According to r2SCAN+rVV10, tetragonal BaCuH (P4/nmm) has a formation enthalpy of -0.08 eV/atom.

According to r2SCAN, monoclinic Sr3InAs3 (Cm) has a formation enthalpy of -1.14 eV/atom.

According to r2SCAN, trigonal Rh2H3 (P-3m1) has a formation enthalpy of 0.06 eV/atom.

According to PBE, trigonal lithium aluminum selenide (LiAlSe2) (P3m1) has a formation enthalpy of -0.95 eV/atom.

At the r2SCAN+rVV10 level, RbSnP (P63mc) shows a formation enthalpy of -0.44 eV/atom.

At the PBEsol level, AgCu2S2 (P-421m) shows a formation enthalpy of -0.14 eV/atom.

According to r2SCAN, VH2BO5 (P-1) has a formation enthalpy of -2.01 eV/atom.

At the r2SCAN level, chalcopyrite copper aluminum disulfide shows a formation enthalpy of -0.97 eV/atom.